{"formula": "InGaS2", "case": "neutral Ga vacancy in a sheet, 36-atom cell, from the pure elements", "xc": "r²SCAN+D4", "remark": "doubtful: it includes the strain energy of another functional's geometry", "defect formation enthalpy ΔH_f [eV]": 2.78}
{"formula": "Ru", "case": "(111) film, about 11 Å thick, with Cu for the outermost Ru", "xc": "DFT (PBE)", "density of states within about 0.2 eV of the Fermi energy [states/eV per atom]": 0.938}
{"formula": "NiO (001)", "sg": "No. 225", "case": "8.4 Å film", "xc": "DFT (PBE)", "remark": "not the ground state; doubtful", "density of states within about 0.2 eV of the Fermi energy [states/eV per atom]": 0.550, "electron spin polarization in an energy window around E_F [%]": -1.84, "highest spin moment of any atom [Bohr magnetons]": 1.489}
{"formula": "Na2ClF (110)", "sg": "No. 123", "case": "13.3 Å film", "xc": "HSE06 hybrid DFT", "electron affinity [eV]": 1.38}
{"formula": "ScHO2", "sg": "No. 36", "case": "2D form, 1 layer", "xc": "HSEsol", "electron affinity [eV]": 0.94}
{"formula": "L10 CoNi (110)", "case": "5.1 Å film", "xc": "r2SCAN meta-GGA", "density of states within about 0.2 eV of the Fermi energy [states/eV per atom]": 0.923, "electron spin polarization in an energy window around E_F [%]": -70.44, "highest spin moment of any atom [Bohr magnetons]": 2.073}
{"formula": "HfO2", "case": "slab cut parallel to the (001) plane, about 8 Å thick, with V for the outermost Hf", "xc": "DFT (PBE)", "magnetization M [μB/atom]": 0.13}
{"formula": "Ti3Pt3Ge2Si (11-20)", "sg": "No. 156", "case": "6.3 Å film", "xc": "DFT (PBE)", "electron work function [eV]": 4.26}
{"formula": "WMoO6", "sg": "No. 31", "case": "2D form, 1 layer", "xc": "DFT (PBE)", "hole conductivity effective mass (directional harmonic mean) [mₑ]": 1.191}
{"formula": "NiPt (11-20)", "sg": "No. 166", "case": "8.0 Å film", "xc": "DFT-LDA", "average nearest-neighbor distance [Å]": 2.497, "slab thickness between the outermost nuclei [Å]": 6.584, "smallest interatomic separation [Å]": 2.435}
{"formula": "half-Heusler MnNiAs (110)", "case": "6.0 Å film", "xc": "DFT (PBE)", "average nearest-neighbor distance [Å]": 2.402, "slab thickness between the outermost nuclei [Å]": 4.023, "smallest interatomic separation [Å]": 2.364}
{"formula": "K3RbCd4Cl12", "sg": "Im-3m", "xc": "DFT (PBE)", "remark": "doubtful", "hole conductivity effective mass (directional harmonic mean) [mₑ]": 0.708}